First-principles data

With PBEsol on HSE06 geometries, we obtain for Cr on Ga's site in beta-Ga2O3 (C2/m) (charge 0, spin 3/2, on the Ga site with 6 O at a mean 2.00 Å, about Cs symmetry, nucleus: Ga with 4 O at 1.83 to 1.87 Å, 3.41 Å from the atom with the most spin, mean of 2 alike) a ⁶⁹Ga nuclear quadrupole coupling eQV_zz/h of 15.0 MHz and a Voronoi atomic spin population ρ of 0.002 electrons.

With PBEsol on HSE06 geometries, we obtain for the (Sn_Ga–Va_Ga) defect complex in IGZO (P2/m) (Ga and Zn ordered in rows, charge -1, spin 1/2, about C1 symmetry, nucleus: Ga with 5 O at 1.85 to 2.21 Å, 1.88 Å from the atom with the most spin) (remark: this charge is never the stable one) a ⁶⁹Ga nuclear quadrupole coupling eQV_zz/h of -12.2 MHz and a Voronoi atomic spin population ρ of -0.006 electrons.

Calculations on interstitial Co in wurtzite GaN (P63mc) (charge +2, spin 3/2, about C3v symmetry, nucleus: Ga with 4 N at 1.90 to 2.02 Å and 1 Co at 2.58 Å, 2.58 Å from the atom with the most spin, mean of 3 alike) with hybrid DFT (HSE06) (remark: the sign means little, as η is near 1) yield a ⁶⁹Ga nuclear quadrupole coupling eQV_zz/h of -27.5 MHz and an electric field gradient asymmetry parameter of 0.99.